Relaxed structures from a DFT study of these cases:
- an O vacancy with added F near the interface of Al2O3 on cation-terminated In0.5Ga0.5As(001)
- an O vacancy near the interface of Al2O3 on cation-terminated In0.5Ga0.5As(001)

They can include metastable forms and reference structures, such as a clean host or a free molecule. Learned potentials proposed many of the starting structures, and made any amorphous part.

A periodic cell (Al58As48FGa28H2In28O97, charge -1), relaxed in r2SCAN:
262
Lattice="11.849 0 0 0 11.7451 0 0.4268 0.5867 31.418" pbc="T T T"
In 6.545 5.619 0.027
In 0.461 0.121 0.056
Ga 9.111 3.134 0.101
O 7.89 10.6 0.121
Ga 2.667 3.306 0.236
In 11.451 6.599 0.27
In 6.148 0.068 0.45
Ga 8.986 9.277 0.84
Ga 2.917 9.182 0.865
As 4.399 4.732 1.513
As 7.666 1.811 1.658
As 10.276 4.709 1.66
As 7.554 7.466 1.744
As 1.693 1.665 1.823
As 1.566 7.467 1.827
As 10.561 10.775 1.885
As 4.445 10.632 2.006
In 0.067 3.216 3.126
In 5.941 3.265 3.083
Ga 9.037 0.362 3.227
Ga 3.127 6.079 3.188
Ga 8.905 6.072 3.244
In 6.02 8.96 3.285
In 0.097 9.11 3.319
Ga 3.024 0.346 3.394
As 1.714 4.629 4.629
As 7.658 10.535 4.624
As 4.483 1.789 4.718
As 10.33 1.832 4.713
As 7.545 4.624 4.691
As 4.358 7.584 4.729
As 10.321 7.56 4.675
As 1.709 10.539 4.789
In 6.055 0.233 6.141
In 0.122 6.113 6.124
Ga 8.982 9.064 6.13
In 11.91 0.301 6.166
Ga 3.06 3.207 6.159
Ga 8.945 3.22 6.189
In 6 6.128 6.175
Ga 3.049 9.069 6.231
As 1.693 1.744 7.625
As 7.617 1.714 7.641
As 4.408 4.657 7.636
As 10.352 4.671 7.618
As 1.677 7.584 7.644
As 7.607 7.623 7.611
As 4.441 10.54 7.64
As 10.334 10.526 7.604
Ga 8.983 0.233 9.095
Ga 3.048 0.259 9.091
In 6.014 3.192 9.106
In 11.929 3.186 9.116
Ga 3.054 6.117 9.099
Ga 8.997 6.159 9.067
In 6.014 9.063 9.128
In 11.916 9.062 9.101
As 7.638 4.693 10.521
As 1.67 10.533 10.548
As 4.414 1.718 10.555
As 10.357 1.671 10.567
As 1.669 4.688 10.559
As 4.43 7.549 10.57
As 10.34 7.589 10.582
As 7.628 10.521 10.575
In 6.045 0.278 12.03
Ga 3.032 3.2 11.987
Ga 9 3.209 11.97
Ga 3.02 9.018 11.978
In 6.088 6.141 12.072
In 11.951 6.143 12.088
Ga 8.968 9.04 12.065
In 11.918 11.937 12.101
As 4.444 4.637 13.441
As 4.437 10.452 13.364
As 1.68 1.754 13.454
As 7.616 1.826 13.451
As 10.369 4.603 13.489
As 7.678 7.565 13.603
As 1.66 7.654 13.559
As 10.289 10.471 13.566
Ga 3.073 11.931 14.744
Ga 8.926 0.339 14.919
Ga 3.106 6.126 14.871
In 5.94 3.154 15
In 11.957 3.187 15.036
In 6.064 9.152 14.961
Ga 9.087 6.021 15.067
In 11.745 8.917 15.165
As 1.586 10.663 16.198
As 4.498 1.403 16.316
As 1.903 4.594 16.355
As 4.459 7.611 16.384
As 7.505 10.761 16.396
As 10.373 1.652 16.465
As 7.633 4.509 16.494
As 10.28 7.363 16.751
Ga 2.794 9.029 17.494
Ga 9.639 10.027 17.515
Ga 3.072 2.802 17.623
In 6.316 6.366 17.714
In 0.461 6.032 17.946
In 0.301 0.356 18.029
Ga 8.877 2.844 17.994
O 1.468 7.872 18.175
In 6.086 0.389 18.283
O 1.567 2.106 18.539
F 7.181 8.186 18.48
O 7.875 1.512 18.928
O 4.349 3.317 18.921
H 9.632 3.75 19.005
O 2.721 9.949 19.125
O 8.679 10.257 19.281
O 3.469 6.054 19.496
O 4.307 0.693 19.594
O 0.725 4.716 19.666
Al 1.171 8.658 19.707
O 5.67 10.238 19.659
Al 4.625 4.825 19.763
O 6.134 5.82 19.761
Al 7.207 9.385 19.768
O 11.413 9.367 19.901
Al 1.152 3.017 19.992
O 11.69 11.797 20.041
Al 3.966 10.764 20.106
Al 10.194 10.723 20.198
Al 4.379 2.247 20.553
O 11.98 7.167 20.596
Al 8.048 1.495 20.747
O 11.499 2.573 20.8
O 6.298 2.203 20.887
O 2.605 2.985 21.032
Al 3.195 6.83 20.986
O 2.371 8.334 20.994
O 9.617 0.578 21.168
Al 0.533 5.6 21.168
O 7.253 8.245 21.173
Al 6.263 6.73 21.325
O 4.794 4.035 21.357
Al 11.005 8.45 21.442
O 8.589 3.143 21.483
O 9.616 9.703 21.577
Al 11.461 0.925 21.66
O 3.219 10.662 21.817
Al 10.328 3.35 21.905
Al 6.743 3.703 21.882
O 2.192 5.674 21.949
O 7.372 11.928 21.908
O 4.633 6.954 21.995
O 11.01 4.988 22.147
O 4.321 1.261 22.171
O 6.988 5.456 22.329
O 1.286 0.976 22.405
Al 3.108 4.101 22.405
O 9.892 7.448 22.476
Al 8.484 8.618 22.532
Al 2.21 9.286 22.479
Al 6.012 1.11 22.579
O 0.388 9.136 22.568
Al 9.02 11.481 22.808
Al 2.907 12.148 22.819
O 10.902 11.528 23.123
O 11.041 2.383 23.228
O 6.551 2.719 23.34
Al 10.338 6.057 23.441
O 1.644 3.786 23.596
O 4.193 4.777 23.679
O 2.927 8.131 23.656
O 8.523 10.002 23.741
Al 1.087 2.106 23.796
Al 3.842 6.584 23.788
O 7.605 7.702 23.84
O 8.849 1.189 23.937
Al 11.868 10.3 23.868
Al 7.363 5.984 24.005
O 1.849 10.378 24.117
O 9.023 5.184 24.208
O 6.179 0.482 24.362
O 2.836 1.332 24.361
O 11.787 6.388 24.423
Al 7.347 1.797 24.586
Al 1.217 5.131 24.721
O 5.275 6.806 24.777
Al 10.346 1.666 24.852
Al 8.173 8.944 25.131
Al 2.436 9.005 25.117
O 12.125 1.477 25.225
Al 5.079 4.719 25.231
O 6.853 4.813 25.224
O 11.047 9.569 25.247
O 2.663 5.952 25.259
O 6.356 9.548 25.418
O 9.482 7.577 25.562
Al 8.579 4.143 25.692
Al 11.427 7.787 25.7
O 10.26 3.349 25.769
Al 6.093 11.242 25.835
Al 3.732 1.498 25.877
Al 5.406 8.16 25.921
O 4.665 3.067 25.954
O 7.843 2.533 26.063
O 1.27 8.322 26.22
O 9.775 0.498 26.254
O 1.056 4.317 26.3
O 3.749 8.776 26.252
O 4.597 11.827 26.537
O 8.606 9.701 26.722
Al 10.299 10.511 26.701
Al 0.771 1.059 26.83
O 4.566 5.378 26.922
Al 2.649 5.116 27.012
O 11.164 6.575 27.043
O 2.424 1.507 27.117
Al 11.441 3.664 27.072
Al 9.4 6.654 27.057
O 6.594 7.478 27.102
O 12.123 11.186 27.061
O 8.76 5.036 27.245
O 6.969 12.053 27.193
Al 8.485 1.274 27.341
Al 2.62 8.103 27.612
Al 4.889 3.676 27.722
O 11.577 2.073 27.863
O 1.943 6.455 27.987
Al 5.625 6.335 28.145
Al 7.65 8.83 28.055
O 3.132 3.82 28.202
O 10.844 9.454 28.213
Al 5.439 12.118 28.343
Al 12.13 6.205 28.439
O 4.185 7.564 28.429
O 4.94 2.104 28.457
O 8.85 2.655 28.529
O 6.306 4.613 28.474
O 8.888 7.454 28.478
O 6.085 9.71 28.473
Al 12.228 10.427 28.619
Al 8.051 4.211 28.711
O 11.764 4.495 28.675
O 1.975 9.534 28.698
Al 3.107 1.967 28.751
O 9.251 12.037 28.797
O 3.736 11.911 29.143
Al 10.555 1.426 29.209
Al 10.018 8.471 29.463
Al 5.211 8.566 29.451
O 8.463 9.494 29.536
O 11.456 7.18 29.676
O 11.754 11.782 29.716
O 6.203 7.111 29.763
Al 3.043 10.486 29.766
Al 8.088 11.155 29.777
O 6.541 12.042 29.822
O 1.741 2.137 29.909
Al 0.651 3.537 30.008
O 8.35 4.74 30.429
O 10.906 2.679 30.563
O 4.191 9.39 30.595
H 4.136 3.252 30.681
O 1.499 4.653 31.059
O 10.482 8.809 31.183
O 2.15 10.793 31.249

A periodic cell (Al58As48FGa28H2In28O97, net moment 1 μB), relaxed in r2SCAN:
262
Lattice="11.849 0 0 0 11.7451 0 0.4268 0.5867 31.418" pbc="T T T"
In 6.544 5.625 0.025
In 0.466 0.12 0.056
Ga 9.11 3.137 0.103
O 7.894 10.602 0.126
Ga 2.67 3.31 0.238
In 11.448 6.603 0.272
In 6.149 0.065 0.454
Ga 8.989 9.279 0.846
Ga 2.919 9.178 0.862
As 4.401 4.734 1.515
As 7.667 1.811 1.66
As 10.277 4.71 1.663
As 7.555 7.466 1.746
As 1.696 1.665 1.824
As 1.567 7.465 1.828
As 10.565 10.777 1.887
As 4.444 10.629 2.008
In 0.068 3.213 3.123
In 5.941 3.264 3.081
Ga 9.039 0.361 3.227
Ga 3.126 6.077 3.188
Ga 8.904 6.071 3.245
In 6.019 8.957 3.285
In 0.099 9.108 3.317
Ga 3.025 0.344 3.394
As 1.714 4.625 4.632
As 7.659 10.531 4.625
As 4.483 1.789 4.719
As 10.332 1.829 4.716
As 7.544 4.621 4.694
As 4.358 7.581 4.733
As 10.321 7.56 4.677
As 1.709 10.537 4.792
In 6.056 0.231 6.133
In 0.12 6.11 6.117
Ga 8.981 9.061 6.13
In 11.91 0.296 6.165
Ga 3.061 3.205 6.158
Ga 8.944 3.216 6.186
In 5.999 6.123 6.173
Ga 3.049 9.067 6.229
As 1.694 1.739 7.628
As 7.616 1.708 7.642
As 4.407 4.654 7.643
As 10.352 4.668 7.618
As 1.676 7.578 7.644
As 7.608 7.615 7.616
As 4.443 10.54 7.64
As 10.332 10.523 7.612
Ga 8.981 0.232 9.094
Ga 3.052 0.257 9.085
In 6.013 3.184 9.102
In 11.929 3.183 9.107
Ga 3.049 6.113 9.096
Ga 8.995 6.148 9.065
In 6.012 9.058 9.118
In 11.914 9.051 9.095
As 7.638 4.679 10.53
As 1.67 10.527 10.541
As 4.415 1.714 10.564
As 10.354 1.678 10.572
As 1.667 4.68 10.565
As 4.425 7.55 10.569
As 10.343 7.57 10.586
As 7.623 10.516 10.576
In 6.049 0.274 12.03
Ga 3.032 3.198 11.987
Ga 9 3.205 11.982
Ga 3.015 9.02 11.968
Ga 8.967 9.028 12.04
In 6.072 6.126 12.055
In 11.945 6.12 12.093
In 11.927 11.942 12.078
As 4.42 10.459 13.368
As 1.671 1.757 13.462
As 7.631 1.805 13.47
As 4.439 4.631 13.454
As 10.366 4.593 13.53
As 10.299 10.458 13.535
As 1.664 7.641 13.554
As 7.664 7.558 13.583
Ga 3.069 11.95 14.747
Ga 8.963 0.3 14.903
Ga 3.094 6.117 14.876
In 6.028 9.114 14.927
In 5.957 3.155 14.994
In 11.93 3.135 15.069
Ga 9.036 6.024 15.05
In 11.769 8.931 15.117
As 1.591 10.661 16.211
As 4.499 1.421 16.321
As 7.434 10.786 16.35
As 1.864 4.6 16.36
As 4.457 7.592 16.393
As 10.389 1.541 16.518
As 7.648 4.499 16.508
As 10.314 7.368 16.725
Ga 9.315 9.671 17.436
Ga 2.818 9.035 17.498
Ga 3.103 2.86 17.626
In 6.31 6.345 17.725
Ga 8.896 2.802 17.996
In 0.504 6.047 18.021
In 0.469 0.42 18.072
O 1.482 7.892 18.173
In 6.059 0.424 18.307
F 7.193 8.195 18.471
O 1.611 2.155 18.57
O 7.863 1.495 18.93
O 4.37 3.335 18.932
H 9.648 3.715 19.002
O 2.721 9.976 19.123
O 8.708 10.203 19.206
O 3.453 6.051 19.507
O 4.292 0.708 19.605
O 0.728 4.727 19.707
Al 1.182 8.689 19.7
O 5.682 10.263 19.656
Al 4.625 4.837 19.787
O 6.129 5.835 19.77
Al 7.202 9.387 19.781
O 11.404 9.376 19.841
Al 1.163 3.039 20.032
O 11.684 11.806 20.01
Al 3.968 10.778 20.121
Al 10.193 10.727 20.176
Al 4.384 2.259 20.577
O 11.978 7.175 20.569
Al 8.041 1.504 20.752
O 11.498 2.575 20.8
O 6.298 2.211 20.889
Al 3.19 6.837 20.998
O 2.373 8.345 20.984
O 9.61 0.565 21.137
O 2.617 2.996 21.054
Al 0.526 5.624 21.203
O 7.246 8.249 21.171
Al 6.26 6.735 21.341
O 4.799 4.042 21.373
Al 10.996 8.455 21.41
O 8.591 3.144 21.485
O 9.598 9.687 21.522
Al 11.458 0.927 21.659
O 3.222 10.665 21.816
Al 10.328 3.359 21.915
Al 6.743 3.708 21.897
O 7.37 11.929 21.903
O 2.187 5.689 21.968
O 4.63 6.957 21.998
O 4.325 1.255 22.179
O 11.001 4.999 22.162
O 6.984 5.461 22.34
O 1.287 0.979 22.396
Al 3.104 4.112 22.43
O 9.901 7.456 22.464
Al 8.491 8.617 22.526
O 0.384 9.152 22.527
Al 2.209 9.29 22.477
Al 6.013 1.105 22.596
Al 9.016 11.494 22.806
Al 2.905 12.147 22.828
O 10.898 11.516 23.081
O 11.041 2.377 23.224
O 6.553 2.715 23.346
Al 10.322 6.075 23.46
O 1.638 3.791 23.601
O 4.194 4.779 23.693
O 2.924 8.135 23.65
O 8.542 10.003 23.723
Al 1.087 2.107 23.798
Al 3.841 6.588 23.81
O 7.615 7.711 23.831
Al 11.863 10.3 23.849
O 8.855 1.195 23.931
Al 7.33 6.001 24.026
O 1.844 10.379 24.098
O 9.006 5.198 24.215
O 6.191 0.477 24.365
O 2.83 1.334 24.363
O 11.788 6.4 24.421
Al 7.353 1.796 24.595
Al 1.214 5.142 24.728
O 5.301 6.817 24.762
Al 10.341 1.683 24.866
Al 2.438 9.012 25.113
Al 8.183 8.953 25.124
O 12.12 1.471 25.221
Al 5.08 4.69 25.24
O 6.848 4.805 25.231
O 11.05 9.577 25.234
O 2.663 5.964 25.256
O 6.367 9.553 25.41
O 9.491 7.582 25.554
Al 8.577 4.151 25.695
Al 11.431 7.797 25.704
O 10.267 3.364 25.764
Al 6.096 11.241 25.843
Al 3.727 1.491 25.885
Al 5.416 8.167 25.919
O 4.668 3.053 25.959
O 7.854 2.536 26.064
O 1.273 8.333 26.217
O 3.755 8.777 26.24
O 9.773 0.506 26.252
O 1.06 4.323 26.302
O 4.594 11.821 26.534
O 8.613 9.708 26.715
Al 10.304 10.519 26.701
Al 0.767 1.063 26.832
O 4.567 5.375 26.913
Al 2.652 5.12 27.019
O 11.169 6.58 27.041
O 2.42 1.507 27.12
Al 11.442 3.674 27.078
Al 9.404 6.66 27.054
O 6.603 7.478 27.094
O 12.121 11.189 27.058
O 8.763 5.043 27.247
O 6.968 12.061 27.194
Al 8.486 1.278 27.349
Al 2.625 8.108 27.608
Al 4.89 3.674 27.731
O 11.573 2.079 27.86
O 1.945 6.462 27.984
Al 5.63 6.337 28.139
Al 7.654 8.836 28.05
O 3.134 3.822 28.204
O 10.846 9.457 28.209
Al 12.133 6.212 28.441
O 4.192 7.566 28.417
Al 5.439 12.116 28.351
O 4.94 2.101 28.462
O 8.85 2.661 28.531
O 6.307 4.615 28.471
O 8.891 7.462 28.472
O 6.083 9.713 28.458
Al 12.231 10.43 28.618
Al 8.052 4.217 28.715
O 11.768 4.502 28.678
O 1.979 9.537 28.692
Al 3.106 1.966 28.756
O 9.254 12.042 28.798
O 3.736 11.911 29.145
Al 10.559 1.431 29.212
Al 5.214 8.569 29.444
Al 10.019 8.477 29.462
O 8.463 9.5 29.531
O 11.458 7.187 29.677
O 11.757 11.786 29.714
O 6.207 7.115 29.756
Al 3.043 10.485 29.766
Al 8.095 11.16 29.782
O 6.543 12.039 29.826
O 1.739 2.14 29.911
Al 0.652 3.542 30.014
O 8.349 4.744 30.432
O 10.906 2.684 30.564
O 4.193 9.388 30.591
H 4.138 3.255 30.684
O 1.501 4.657 31.064
O 10.48 8.811 31.184
O 2.15 10.789 31.249

A periodic cell (Al58As48FGa28H2In28O97, charge +1), relaxed in r2SCAN:
262
Lattice="11.849 0 0 0 11.7451 0 0.4268 0.5867 31.418" pbc="T T T"
In 6.558 5.622 0.031
In 0.516 0.072 0.128
Ga 9.095 3.098 0.078
O 7.925 10.607 0.117
Ga 2.69 3.3 0.244
In 11.447 6.612 0.311
In 6.165 0.063 0.427
Ga 2.964 9.169 0.902
Ga 9.006 9.283 0.856
As 4.396 4.761 1.509
As 10.26 4.703 1.649
As 7.656 1.819 1.658
As 7.555 7.489 1.748
As 1.71 1.692 1.849
As 1.569 7.488 1.857
As 10.566 10.792 1.909
As 4.465 10.667 2.015
In 0.074 3.256 3.127
In 5.944 3.303 3.078
Ga 9.044 0.405 3.237
Ga 3.131 6.109 3.203
Ga 8.91 6.101 3.241
In 6.041 9.003 3.296
In 0.114 9.144 3.347
Ga 3.048 0.387 3.411
As 1.706 4.681 4.648
As 7.66 10.596 4.642
As 4.485 1.855 4.733
As 10.328 1.895 4.718
As 7.535 4.681 4.692
As 4.357 7.645 4.73
As 10.309 7.615 4.686
As 1.711 10.604 4.804
In 6.066 0.316 6.149
In 0.12 6.189 6.128
Ga 8.988 9.142 6.145
In 11.917 0.382 6.168
Ga 3.063 3.281 6.173
Ga 8.947 3.302 6.183
In 6.005 6.207 6.172
Ga 3.057 9.145 6.232
As 1.683 1.836 7.643
As 7.613 1.824 7.647
As 4.4 4.761 7.646
As 10.333 4.771 7.63
As 1.666 7.683 7.646
As 7.597 7.715 7.626
As 4.43 10.642 7.645
As 10.325 10.638 7.621
Ga 3.048 0.369 9.099
Ga 8.982 0.373 9.099
In 6.026 3.32 9.104
In 11.923 3.304 9.111
Ga 3.042 6.233 9.091
Ga 8.987 6.27 9.082
In 6.009 9.181 9.12
In 11.925 9.187 9.092
As 10.334 1.839 10.596
As 4.414 1.86 10.551
As 1.652 4.821 10.561
As 7.612 4.834 10.568
As 4.399 7.693 10.569
As 10.332 7.735 10.579
As 1.652 10.667 10.574
As 7.601 10.679 10.565
In 6.039 0.442 12.03
Ga 3.038 3.351 11.961
Ga 8.993 3.384 12.018
Ga 3.006 9.159 11.987
Ga 8.962 9.223 12.013
In 11.912 0.371 12.099
In 6.034 6.302 12.076
In 11.94 6.293 12.069
As 1.687 1.941 13.444
As 4.399 10.636 13.372
As 7.62 1.963 13.493
As 4.385 4.812 13.469
As 10.343 4.838 13.543
As 10.253 10.654 13.55
As 1.646 7.787 13.585
As 7.618 7.816 13.552
Ga 3.034 0.362 14.75
Ga 3.03 6.243 14.947
Ga 8.965 0.514 14.973
In 5.917 3.327 14.96
In 12.009 3.414 14.997
Ga 8.983 6.335 14.997
In 6.052 9.4 14.951
In 11.756 9.137 15.083
As 1.508 10.876 16.223
As 4.469 1.615 16.298
As 10.46 1.867 16.395
As 7.601 4.806 16.396
As 4.465 7.836 16.362
As 1.758 4.849 16.516
As 7.399 11.049 16.486
As 10.245 7.642 16.735
Ga 2.751 9.201 17.393
Ga 2.997 2.973 17.612
Ga 9.072 9.719 17.556
In 6.224 6.542 17.724
Ga 9.085 3.326 17.753
In 12.039 0.538 18.08
O 1.525 7.982 18.18
In 0.312 6.256 18.273
In 6.06 0.926 18.401
O 10.122 10.901 18.416
O 1.589 2.195 18.594
O 8.054 2.069 18.671
H 9.915 4.258 18.706
O 4.372 3.279 18.883
O 2.645 10.1 19.079
F 7.83 9.57 19.215
O 4.15 0.738 19.548
O 3.536 5.861 19.566
Al 1.406 8.938 19.638
Al 4.819 4.736 19.749
O 6.192 5.937 19.742
O 0.782 4.716 19.775
Al 1.201 3.045 20.067
O 11.669 9.417 20.061
O 5.318 10.036 20.083
Al 10.48 10.766 20.133
O 11.883 11.912 20.145
Al 3.815 10.85 20.171
Al 8.33 1.693 20.37
O 11.681 6.988 20.427
O 6.598 1.322 20.591
Al 4.332 2.2 20.58
Al 6.879 9.816 20.691
O 11.521 2.612 20.858
O 9.502 0.508 21.03
Al 3.151 6.732 20.967
O 2.328 8.249 20.973
O 2.733 3.074 21.122
O 5.39 3.682 21.066
Al 0.413 5.589 21.239
O 8.656 3.216 21.343
O 9.558 9.624 21.327
Al 6.23 6.706 21.377
O 7.165 8.199 21.393
Al 11.01 8.375 21.378
Al 11.541 0.952 21.73
O 3.012 10.651 21.823
Al 6.95 3.711 21.927
Al 10.361 3.351 21.982
O 2.075 5.688 22.021
O 4.575 6.826 21.997
O 7.269 11.019 21.951
O 4.426 1.101 22.104
Al 6.159 0.7 22.332
O 10.986 4.962 22.302
O 1.35 1.074 22.428
O 6.986 5.438 22.377
O 9.913 7.39 22.477
Al 2.149 9.198 22.503
Al 2.82 4.106 22.577
Al 8.517 8.472 22.579
O 0.352 8.903 22.639
Al 9.092 11.217 22.662
Al 2.938 12.146 22.821
O 10.985 11.349 22.893
O 6.74 2.376 23.018
O 10.976 2.25 23.235
O 4.174 4.656 23.551
Al 10.272 6.071 23.58
O 1.483 3.742 23.693
O 2.949 8.078 23.659
O 8.894 0.894 23.814
Al 3.826 6.513 23.75
O 8.798 9.798 23.753
Al 1.101 2.019 23.907
O 7.641 7.611 23.932
Al 11.833 10.158 23.858
Al 7.258 5.93 24.091
O 1.795 10.279 24.136
O 8.955 5.112 24.242
O 6.207 12.042 24.249
O 2.846 1.317 24.367
Al 7.401 1.571 24.413
O 11.768 6.365 24.503
O 5.302 6.676 24.718
Al 1.142 5.112 24.821
Al 10.275 1.565 24.884
Al 2.446 8.936 25.134
O 12.071 1.332 25.237
Al 4.99 4.636 25.214
O 6.767 4.627 25.175
O 2.69 5.825 25.212
Al 8.246 8.856 25.157
O 11.072 9.518 25.304
O 6.401 9.463 25.378
O 9.54 7.483 25.569
Al 8.539 4.033 25.688
O 7.908 2.363 25.849
O 10.266 3.282 25.785
Al 11.445 7.747 25.783
Al 6.096 11.153 25.788
Al 3.73 1.429 25.904
O 4.598 3.016 25.945
Al 5.441 8.075 25.871
O 3.781 8.654 26.238
O 1.301 8.246 26.258
O 9.753 12.158 26.257
O 1.044 4.253 26.362
O 4.594 11.74 26.477
O 8.623 9.617 26.741
Al 10.306 10.447 26.74
Al 0.752 0.974 26.855
O 4.528 5.325 26.913
O 2.404 1.435 27.116
Al 11.414 3.593 27.124
Al 2.644 5.028 27.062
O 11.169 6.504 27.102
Al 9.403 6.574 27.081
O 6.579 7.396 27.081
O 12.113 11.114 27.122
O 8.685 4.987 27.213
O 6.962 11.97 27.154
Al 8.455 1.216 27.325
Al 2.639 8.023 27.639
Al 4.87 3.617 27.732
O 11.554 1.987 27.884
O 1.94 6.378 28.004
Al 7.635 8.768 28.067
O 3.126 3.739 28.232
Al 5.589 6.298 28.158
O 10.851 9.367 28.227
Al 5.454 12.024 28.326
O 4.934 2.015 28.401
O 8.583 2.623 28.422
O 6.06 9.658 28.436
O 6.228 4.593 28.505
Al 12.132 6.133 28.503
O 8.876 7.395 28.487
O 4.176 7.499 28.479
Al 7.961 4.194 28.71
O 11.742 4.422 28.714
O 2.002 9.449 28.727
Al 0.402 10.31 28.654
Al 3.105 1.881 28.759
O 9.284 12.028 28.811
O 3.742 11.836 29.119
Al 10.687 1.242 29.276
Al 10.004 8.414 29.483
Al 5.217 8.53 29.465
O 8.456 9.46 29.529
O 6.244 7.101 29.745
O 11.45 7.13 29.717
Al 3.059 10.427 29.79
Al 8.117 11.129 29.782
O 11.812 11.649 29.778
O 6.551 11.977 29.805
O 1.726 2.052 29.912
Al 0.648 3.463 30.038
O 8.337 4.717 30.413
O 10.889 2.592 30.551
O 4.223 9.354 30.625
H 4.145 3.212 30.692
O 1.508 4.599 31.049
O 10.484 8.805 31.188
O 2.191 10.761 31.276
